Simulation summary

At the HISS level, BaCa3Zn2 [P4mm] shows a calculated electronic band gap of 0.00 eV.
At the GGA-PBEsol level, TaHfV2N4 [Pmm2] (on the lattice of TaNbV2N4) shows an electronic density of states near the Fermi level (within about 0.2 eV) of 0.510 states/eV per atom.